Within r2SCAN, WOsB₄ (No. 59) is found to have a theoretical density of 12.55 g/cm^3, an energy relative to competing phases of 7 meV per atom, an atomization energy per atom of 7.16 eV/atom and a density of states at the Fermi level of 0.17 per eV per atom.